ωB97M-V//r2SCAN+rVV10 predicts that the reaction HfCl4 → HfCl4* (between the inhibitors) at a full inhibitor layer of aniline (bound by aniline → aniline*; 3.3 per nm²), less one molecule per cell, on amorphous HfO2 with a surface F density of 6.7 nm⁻² (simulation cell cross-section 1.19 nm²) (remark: not checked against measurements; a lower path may exist; one patch of a glass that a learned potential made; the slab has a lower form; the top may be a constrained point on the way into the layer) has a transition-state energy (relative to the separated reactants) of -0.88 eV and an activation barrier (from the adsorbed state) of 0.65 eV. rev-vdW-DF2//r2SCAN+rVV10 gives the reaction O-[C3H9Si]* + Hf(NMe2)4 → O-Hf(NMe2)3* + [C3H9Si]NMe2 (Hf(NMe2)4 = tetrakis(dimethylamido)hafnium) at a full inhibitor layer of (dimethylamino)trimethylsilane (bound by SiMe3(NMe2) + H* → SiC3H9* + C2H7N; 2.8 per nm²) on (0001)-oriented wurtzite ZnO with a hydroxyl-terminated surface carrying 5.6 bridged OH groups/nm² (simulation cell cross-section 1.44 nm²) (remark: not checked against measurements; a higher saddle may lie on the way; from a constrained structure, not a true saddle; the polar slab has an unscreened field) a transition-state energy (relative to the separated reactants) of 2.82 eV and an activation barrier (from the adsorbed state) of 3.32 eV. HSE06-D3(BJ)//r2SCAN+rVV10 predicts that the reaction O-H* + NiCp2 → O-Ni(C5H5)* + CpH (NiCp2 = bis(cyclopentadienyl)nickel) on amorphous SiO2 with 4.1×10¹⁴ OH/cm² (simulation cell cross-section 1.45 nm²) (remark: r2SCAN+rVV10 missed its lab check on barriers; one patch of a glass that a learned potential made; the reference surface relaxed to a lower form; the slab has a lower form) has a transition-state energy (relative to the separated reactants) of 0.14 eV. rev-vdW-DF2//r2SCAN+rVV10 gives the reaction HfCl4 → HfCl3* + Cl* at a full inhibitor layer of ethanol (bound by EtOH → C2H5O* + ½ H2; 7.8 per nm²) on bare cubic TaN(100), distorted (simulation cell cross-section 1.54 nm²) (remark: not checked against measurements; from a constrained structure, not a true saddle; its electronic state is in doubt; the ideal slab's distortion is peculiar to this cell) a transition-state energy (relative to the separated reactants) of 3.41 eV and an activation barrier (from the adsorbed state) of 3.72 eV. optB88-vdW//r2SCAN+rVV10 gives the reaction [C5H7N2]* + Ru(tmm)(CO)3 → [C5H7N2]Ru(tmm)(CO)2* + CO (Ru(tmm)(CO)3 = tricarbonyl(trimethylenemethane)ruthenium) at a full inhibitor layer of 1,3-dimethylimidazol-2-ylidene (bound by IMe → C5H7N2* + ½ H2; 3.4 per nm²), less one molecule per cell, on bare TiN(100) surface (simulation cell cross-section 1.78 nm²) (remark: not checked against measurements; from a constrained structure, not a true saddle) a transition-state energy (relative to the separated reactants) of 2.88 eV and an activation barrier (from the adsorbed state) of 3.77 eV. optB88-vdW//r2SCAN+rVV10 predicts that the reaction Ru(acac)2(CO)2 → Ru(acac)(CO)2* + acac* (Ru(acac)2(CO)2 = bis(acetylacetonato)dicarbonylruthenium) on bare Mo(110) (1.54 nm² cell) (remark: r2SCAN+rVV10 missed its lab check on barriers; a higher saddle may lie on the way; a lower path may exist; a structure isn't fully relaxed; an unconfirmed saddle; the saddle may be that of another motion) has a transition-state energy (relative to the separated reactants) of -4.62 eV and a largest barrier from a minimum on the path itself of 0.51 eV. r2SCAN+rVV10 predicts that the reaction O-H* + Ru(tmm)(CO)3 → O-Ru(CO)3(tmm·H)* (Ru(tmm)(CO)3 = tricarbonyl(trimethylenemethane)ruthenium) at a full inhibitor layer of butanethiol (bound by BuSH + OH* → C4H9S* + H2O; 5.7 per nm²), less one molecule per cell, on OH-terminated wz-CoO(0001), 5.7 bridge-bonded OH per nm², a model for cobalt's native oxide (simulation cell cross-section 1.40 nm²) (remark: not checked against measurements; a higher saddle may lie on the way; from a constrained structure, not a true saddle) has a transition-state energy (relative to the separated reactants) of 2.47 eV, an activation barrier (from the adsorbed state) of 2.98 eV and a shift of the transition-state energy by the inhibitor (inhibited less uninhibited surface, each at its best site) of 2.27 eV. rev-vdW-DF2//r2SCAN+rVV10 gives the reaction [C4H10O3Si]H* + Ru(EtCp)2 → [C4H10O3Si]Ru(EtCp)* + EtCpH (Ru(EtCp)2 = bis(ethylcyclopentadienyl)ruthenium) at a full inhibitor layer of butyltrihydroxysilane (bound by Si(nBu)(OH)3 → SiC4H11O3* + ½ H2; 5.4 per nm²), less one molecule per cell, on clean Cu(111) (simulation cell cross-section 1.48 nm²) (remark: not checked against measurements; from a constrained structure, not a true saddle; the reference layer relaxed to a lower form) a transition-state energy (relative to the separated reactants) of 4.33 eV and an activation barrier (from the adsorbed state) of 4.82 eV. rev-vdW-DF2//r2SCAN+rVV10 predicts that the reaction HfCl4 → HfCl3* + Cl* at a full inhibitor layer of phenol (bound by phenol → C6H5O* + ½ H2; 2.7 per nm²), less one molecule per cell, on clean W(110) (simulation cell cross-section 1.48 nm²) (remark: not checked against measurements) has a transition-state energy (relative to the separated reactants) of -1.58 eV, an activation barrier (from the adsorbed state) of 0.73 eV, a shift of the transition-state energy by the inhibitor (inhibited less uninhibited surface, each at its best site) of 1.04 eV and a reaction energy (from the separated reactants to the adsorbed products) of -1.83 eV. optB88-vdW//r2SCAN+rVV10 predicts that the reaction N-H* + Ru(tmm)(CO)3 → N-Ru(CO)3(tmm·H)* (Ru(tmm)(CO)3 = tricarbonyl(trimethylenemethane)ruthenium) at a full inhibitor layer of octylphosphonic acid (bound by OctPO3H2 + NH2* → PC8H18O3* + NH3; 4.3 per nm²), less one molecule per cell, on a-Si3N4 with an areal density of 4.3 per nm² for NH2 and 4.3 per nm² for NH (simulation cell cross-section 1.16 nm²) (remark: not checked against measurements; a lower path may exist; energies may be too low, as the slab itself rearranged; from a constrained structure, not a true saddle; its edge-sharing tetrahedra may be unusually reactive; one patch of a glass that a learned potential made; the reference layer relaxed to a lower form; the slab has a lower form) has a transition-state energy (relative to the separated reactants) of 5.08 eV, an activation barrier (from the adsorbed state) of 6.02 eV and a shift of the transition-state energy by the inhibitor (inhibited less uninhibited surface, each at its best site) of 4.95 eV. optB88-vdW//r2SCAN+rVV10 predicts that the reaction O-H* + SiMe2Cl2 → O-SiMe2Cl* + HCl (SiMe2Cl2 = dichlorodimethylsilane) on amorphous Al2O3 with 7.2 OH per nm² (1.11 nm² cell) (remark: r2SCAN+rVV10 missed its lab check on barriers; a lower path may exist; an adduct forms first, over the path's highest saddle; one patch of a glass that a learned potential made; the slab has a lower form) has a transition-state energy (relative to the separated reactants, after an earlier step) of -0.97 eV and a transition-state energy of an earlier step on adsorption (relative to the separated reactants) of -0.34 eV. r2SCAN+rVV10 gives the reaction Ru(EtCp)2 → C14H17Ru* + H* (by C-H scission; Ru(EtCp)2 = bis(ethylcyclopentadienyl)ruthenium) at a full inhibitor layer of butanethiol (bound by BuSH + OH* → C4H9S* + H2O; 4.1 per nm²) on amorphous MoO3 with 4.1 OH/nm² (model of the native oxide on Mo) (simulation cell cross-section 1.46 nm²) (remark: not checked against measurements; a higher saddle may lie on the way; a surface atom is drawn up, over an unknown barrier; from a constrained structure, not a true saddle; its electronic state is in doubt; one patch of a glass that a learned potential made) a transition-state energy (relative to the separated reactants) of 1.28 eV, an activation barrier (from the adsorbed state) of 2.19 eV and a shift of the transition-state energy by the inhibitor (inhibited less uninhibited surface, each at its best site) of 1.22 eV.